First-principles data

compound, space group, theory, remark, result
CGe2Si2, Imm2, GFN1-xTB (tight binding), without LO-TO splitting, highest Γ-point phonon frequency 517 cm^-1
AuCuIn2Te4, "I-4, no. 82", PET-OMAD-S (machine-learned potential), -, atomic volume 31.2 Å³/atom